Dissolved Hf in W (space group Im-3m) was studied in PBEsol on r2SCAN geometries (remark: the same calculation in r2SCAN missed its lab check on differences between solutes), where its equilibrium vacancy-mechanism diffusion activation energy Q, measured from its lowest-energy site equals 5.13 eV.

Within DFT-r2SCAN, La solute in gold (space group Fm-3m) (remark: this method missed its lab check on differences between solutes) is found to have an equilibrium vacancy-mechanism diffusion activation energy Q, measured from its lowest-energy site of 0.41 eV.